DFT results

| crystal | space group | system | method | remark | result |
|---|---|---|---|---|---|
| (101) surface of α-cristobalite SiO2 with a single-silanol density of 4.9 nm⁻² | - | C atom (in C9H23Al2O2; bonded to 3 H and Al; one of 3 alike) of the adsorbed product of the step O-SiMe3* + [AlMe2(OiPr)]2 → O-Al2Me3(OiPr)2* + SiMe4 (earlier: SiMe3(NMe2) binds at O-H and loses NMe2 as HNMe2), surface coverage 0.61 nm⁻² | PBEsol ΔSCF on r²SCAN+rVV10 geometries | its lab check passed, but had no case like this; the product may have lower forms | C 1s XPS peak position on a binding-energy scale zeroed at the adsorbate-free surface's vacuum level and calibrated with one measured line 289.00 eV |
| bare Ru(0001) surface | - | surface Ru atom (bonded to 9 Ru, and to Al and C of the adsorbate; 0.1 Å above the adsorbate-free surface's top heavy atom; one of 3 alike) beside intact adsorbed AlMe3, surface coverage 0.99 nm⁻² | PBEsol ΔSCF on r²SCAN+rVV10 geometries | its lab check passed, but had no case like this; at best metastable, as a reacted form is lower | ruthenium 3d5/2 electron binding energy below the Fermi level after calibration against a single experimental peak 279.72 eV; Ru 3d5/2 CLS relative to the substrate component -0.27 eV |
| gas-phase oxidative addition Ru(C2H5)Cp(CO) + H2O → RuH(C2H5)Cp(OH)(CO) | - | - | ωB97M-V//ωB97X-D3(BJ) | this method missed its lab check on transition metals' reaction enthalpies; a species has a lower, rearranged form | heat of reaction ΔH at 298 K 70.9 kJ/mol; reaction Gibbs free energy (T = 100 °C, p = 1 bar) 126.4 kJ/mol; reaction Gibbs free energy (T = 200 °C, p = 1 bar) 141.4 kJ/mol; reaction Gibbs free energy (T = 300 °C, p = 1 bar) 156.2 kJ/mol; reaction Gibbs free energy (T = 400 °C, p = 1 bar) 170.9 kJ/mol |
| beta-Ga2O3 | #12 | Te_O center, O sublattice position coordinated by 3 Ga atoms, mean separation 1.91 Å, total spin magnetization 0 μB (charge state +4), 1 μB (charge state +3) | HISS | the same atoms are lower as another defect; a lower electronic state was found; one charge is never the lowest (negative U); one vibration describes it poorly; an unsure charge correction; from an extrapolated curve; such values missed their lab check | SHR in charge state +3, from the geometry of charge state +4 63 |